Computed values

Formula; System; Functional; Remark; Result
SiI2N(C(CH3)(NCH3))(CH3) adsorbed on Si-terminated IrSi(011) (axes b < a < c); -; rev-vdW-DF2; "this method missed its lab check; some starts fell apart, so it may be short-lived"; formation energy w.r.t. CH4(g), NH3(g), SiH4(g), HI(g) and H2(g) -0.59 eV
CH3CH2CH2C adsorbed on Al-terminated θ-CuAl2(001); -; RPBE//rev-vdW-DF2; the same calculation in rev-vdW-DF2 missed its lab check; formation energy relative to CH4(g) and H2(g) 3.61 eV
Si_ad on Ir(111); -; r2SCAN+rVV10//rev-vdW-DF2; the same calculation in rev-vdW-DF2 missed its lab check; formation energy relative to SiH4(g) and H2(g) -1.70 eV
MoHOF3 adsorbed on Mo(110); -; RPBE//rev-vdW-DF2; "the same calculation in rev-vdW-DF2 missed its lab check; some starts fell apart, so it may be short-lived"; reaction energy to form it from solid molybdenum and gaseous HF, H2O and H2 -2.83 eV
hydrogen interstitial defect in amorphous In-Ga-Zn oxide of metal composition In:Ga:Zn = 2:2:1; mean over sites, Fermi level at the conduction band minimum, against ½H2; DD-PBE0; "a learned potential made the glass; not checked against measurements"; "formation energy in charge state +1 -0.31 eV; formation energy E_f of the -1 charge state (-1 state restricted to the hydride) 0.76 eV"
N_O defect in a-In-Zn-O (In/Zn = 1/3); at an O site originally bonded to Zn at 1.92 Å, Zn at 2.15 Å, In at 2.17 Å, In at 2.43 Å, Fermi level at the conduction band minimum, against ½N2 and ½O2; hybrid DFT (HSE06); "a learned potential made the glass; not checked against measurements, and a related check on crystals missed; a single hole may be bound too weakly; one site in one model; includes a lasting rearrangement of the glass"; formation energy in charge state 0 4.88 eV
near-interface H interstitial in Si3N4/Si(001); 0.3 Å into the Si from interface 2, bonded to 1 N at charge +1, bonded to 1 Si at charge -1, Fermi level at the VBM of Si, against H2 molecules; HISS; "one site in one model; the H stays a proton, with its electrons on the stack's own atoms; not checked against measurements"; defect formation energy in charge state 0 0.37 eV
O-site vacancy in 3:1 In:Ga amorphous oxide (cation atomic ratio); mean over 6 sites with 4 In around the O site, Fermi level at the conduction band minimum, against ½O2; hybrid DFT (HSE06); "a learned potential made the glass; not checked against measurements; some of its traps are shallow in r2SCAN, and may ionise in a larger cell"; formation energy in charge state 0 3.28 eV
CHCHO adsorbed on Cu(111); -; r2SCAN+rVV10//rev-vdW-DF2; the same calculation in rev-vdW-DF2 missed its lab check; E_f [CH4(g)/H2O(g)/H2(g) reference] 3.20 eV
SiCl2SiCl3 adsorbed on Si-terminated ZrSi2(021) (axes c < a < b); -; rev-vdW-DF2; this method missed its lab check; E_f [HCl(g)/SiH4(g)/H2(g) reference] -5.29 eV
SiIN(CH3)2 adsorbed on Si-terminated C49-TiSi2(021) (axes a < c < b); -; r2SCAN+rVV10//rev-vdW-DF2; the same calculation in rev-vdW-DF2 missed its lab check; formation energy w.r.t. CH4(g), NH3(g), SiH4(g), HI(g) and H2(g) -0.37 eV
Mo(HI)(NH)I3 adsorbed on Mo/N-terminated β-Mo2N(001); -; r2SCAN+rVV10//rev-vdW-DF2; "the same calculation in rev-vdW-DF2 missed its lab check; the program warned about an electronic state; some starts fell apart, so it may be short-lived"; reaction energy to form it from solid molybdenum and gaseous HI, NH3 and H2 -7.03 eV
CH3C(C)CH/Ru(10-15); -; r2SCAN+rVV10//rev-vdW-DF2; the same calculation in rev-vdW-DF2 missed its lab check; formation energy relative to CH4(g) and H2(g) 2.73 eV
N_O in low-density a-InGaZnO4 (4.75 g/cm³); at an O site originally bonded to Ga at 1.82 Å, In at 2.07 Å, In at 2.17 Å, Fermi level at the conduction band minimum, against ½N2 and ½O2; hybrid DFT (HSE06); "a learned potential made the glass; not checked against measurements, and a related check on crystals missed; one site in one model"; "formation energy in charge state +1 6.35 eV; formation energy in charge state -1 4.27 eV"
Al(N(CH3)2)I adsorbed on Al-terminated γ-TiAl(110); -; RPBE//rev-vdW-DF2; the same calculation in rev-vdW-DF2 missed its lab check; energy of formation from Al(s), CH4(g), NH3(g), HI(g) and H2(g) -0.15 eV
RhCl2 on Rh(211) with 3.7 preadsorbed Cl atoms per nm²; 1.07 nm² cell; optB88-vdW//rev-vdW-DF2; the same calculation in rev-vdW-DF2 missed its lab check on clean surfaces; "formation energy relative to Rh(s), HCl(g) and H2(g) -1.98 eV; E_ads − E_ads(clean surface), positive if weaker 0.50 eV"
an interstitial N2 molecule in amorphous In-Ga-Zn oxide (In:Ga:Zn = 5:1:6); at a site beside a void where it rests at charge 0 as an N2 molecule, with N bonded to Zn at 2.42 Å, and N bonded to Zn at 2.31 Å, Fermi level at the conduction band minimum, against N2 gas; HSE06 (relaxed in HSE06); "a learned potential made the glass; not checked against measurements; without dispersion; one site in one model"; formation energy in charge state 0 1.62 eV
cyclo-CH(SiI2)CHCHCHCH/CoSi(100) (Co/Si termination); -; rev-vdW-DF2; "this method missed its lab check; a bond is so stretched that an adsorbate may be little more than its pieces"; E_form using HI, SiH4, CH4 and H2 gases as references 1.01 eV
surface-bound SiBrI on silicon-terminated tetragonal WSi2(112); -; optB88-vdW//rev-vdW-DF2; the same calculation in rev-vdW-DF2 missed its lab check; E_form using HBr, SiH4, HI and H2 gases as references -2.54 eV
CHC on Al/Ir-terminated IrAl(110); -; optB88-vdW//rev-vdW-DF2; the same calculation in rev-vdW-DF2 missed its lab check; formation energy relative to CH4(g) and H2(g) 2.96 eV
CH3CH(C)NC(CH3)NCH(CH)CH3/Co(0001); -; rev-vdW-DF2; this method missed its lab check; E_f [CH4(g)/NH3(g)/H2(g) reference] 7.50 eV
CH3CH(CH3)N on Al/Ni-terminated NiAl(110); -; r2SCAN+rVV10//rev-vdW-DF2; the same calculation in rev-vdW-DF2 missed its lab check; E_f [CH4(g)/NH3(g)/H2(g) reference] 1.69 eV
F on O's site in amorphous In-Ga-Zn oxide (In:Ga:Zn = 1:1:4); at an O site originally bonded to Ga at 1.84 Å, Zn at 1.99 Å, In at 2.18 Å, Zn at 2.25 Å, Fermi level at the conduction band minimum, against ½F2 and ½O2; DD-PBE0; "a learned potential made the glass; not checked against measurements; one site in one model"; "formation energy in charge state +1 -0.13 eV; formation energy in charge state -1 -0.13 eV"
surface-bound Mo(PF3) on silicon-terminated tetragonal MoSi2(112); -; rev-vdW-DF2; this method missed its lab check; reaction energy to form it from solid molybdenum and gaseous HF, PH3 and H2 -2.31 eV